We ran LC-ωPBE-D3(BJ)/SMD//B3LYP-D4 on the aqueous cleavage of the B-N bond of B(NH2)(OH)-NHB(NH2)2 (a cluster model of boron nitride) by HF2⁻ (3 further explicit waters, etchant at 1 mol/L, associative path) (remark: this method missed its lab check) and found that its ΔGRC relative to isolated reactants (T = 25 °C) is 24.4 kJ/mol, its activation free energy from the separated reactants to the first transition state (B–F bond formation) at 25 °C is 57.9 kJ/mol, its relative free energy ΔG of the adduct IM1 at 25 °C (separated reactants taken as zero) is 3.8 kJ/mol, its Gibbs free energy change from the isolated reactants to the second transition state (hydrogen transfer) at 25 °C is 46.2 kJ/mol, its ΔG(IM2) relative to isolated reactants (adduct, T = 25 °C) is 44.5 kJ/mol and its ΔG(INT3, adduct) vs. separated reactants at 25 °C is 28.5 kJ/mol. We ran transition-state theory on r2SCAN+rVV10 on one He atom in amorphous phase of AlN (bottleneck site of one supercell, within a ring formed by 4 Al and 4 N atoms, centred 1.82 Å from the closest atom of the undistorted network, shortest contact He···Al = 1.96 Å) (remark: not checked against measurements; a learned potential made the glass; uncertain by an order of magnitude or more; a real film may be far more permeable) and found that its log₁₀[P/(mol m⁻¹ s⁻¹ Pa⁻¹)] (that cell, dilute gas, 25 °C) is -55.7, its log₁₀[P/(mol m⁻¹ s⁻¹ Pa⁻¹)] (that cell, dilute gas, 200 °C) is -40.1 and its log₁₀[P/(mol m⁻¹ s⁻¹ Pa⁻¹)] (that cell, dilute gas, 400 °C) is -32.2. When the gas-phase reaction TiCp(OH)3 → TiCp(OH)2 + OH is calculated with PBE0-D3(BJ), the d(Ti-O) to the leaving ligand in the reactant is 1.840 Å, the total Wiberg-Mayer bond order to the leaving ligand is 0.93, the relaxed bond stiffness (inverse compliance) of the bond being cleaved is 315 N/m, the net Bader charge on the leaving group in the reactant is -0.61 e and the vertical bond dissociation energy, electronic energy only is 436 kJ/mol. When the reaction Si-H + HF → Si-F + H2 of one molecule with one Si-H bond in hydrogenated amorphous silicon carbonitride (a-SiCN:H, 39 at.% H, Si36N22C28H54 cell) (one site selected for low TS energy, d(Si–H) = 1.5 Å, attacked Si with 1 H, 2 N and 1 C neighbors, leaving H with 1 Si) is calculated with rev-vdW-DF2 on r2SCAN+rVV10 geometries (remark: the same calculation in r2SCAN+rVV10 missed its lab check on reaction energies; the glass is a bond-switching model), the overall reaction energy from the separated molecule and glass to the reacted glass and gaseous by-product (negative if exothermic) is -1.51 eV. When a complex of an O self-interstitial and a Ti dopant on a Hf site in ferroelectric orthorhombic hafnia (most stable geometry for each charge state) is calculated with r2SCAN (remark: not checked against measurements), the minimum principal component of the elastic dipole tensor for q = 0 (positive = expansive) is 0.7 eV, the P2 (q = 0), elastic dipole tensor eigenvalue with P1 ≤ P2 ≤ P3 (positive for expansion) is 5.8 eV and the elastic dipole tensor, max. principal value (q = 0, > 0 for expansion) is 9.7 eV. We ran ωB97X-D3(BJ) on gaseous CoFCl2 (name: dichlorofluorocobalt) and found that its ZPVE is 0.123 eV. When a surface Ru atom (bonded to 9 Ru, and to Cl and Si of the adsorbate; 1.2 Å below the adsorbate-free surface's top heavy atom) beside reacted SiH3Cl (split into ClHSi (on O and Ru) and 2 × H (on Ru)) on O(2×2)/Ru(0001) surface with hcp-site O at 1/4 ML coverage (at a coverage of 0.99/nm²) is calculated with r2SCAN ΔSCF on r2SCAN+rVV10 geometries (remark: its lab check passed, but had no case like this; other products may be lower), the Ru 3d5/2 BE (vs. EF, one-point calibration to experiment) is 279.71 eV, the ΔBE(Ru 3d5/2) vs. the substrate peak is -0.29 eV, the initial-state contribution to the Ru 3d5/2 core-level shift relative to the substrate peak is -0.25 eV and the Ru 3d5/2 final-state shift vs. the substrate line is -0.04 eV. We ran HSE06 on r2SCAN+rVV10 geometries on polar orthorhombic (Pca21) ZrO2 with Ba on 3.12% of the cation sites and compensating vacancies on 1.56% of the O sites ((001) film biaxially strained by -3%, one Zr31BaO63 SQS, P reversal in 32 f.u., lowest path found, path unconstrained) (remark: not checked against measurements; the path passes a structure below both polar states) and found that its ferroelectric switching barrier is 25.7 meV per formula unit.